Simulation summary

## zinc blende copper(I) iodide, at 1 GPa
GFN1-xTB (tight binding) results
theoretical band-gap energy: 2.71 eV
experimental value: CuI (sphalerite, F-43m) at ambient pressure: band gap = 2.95 eV (298 K, direct)

## pyrite-type GeN2 (Pa-3)
WC results
theoretical band-gap energy: 2.32 eV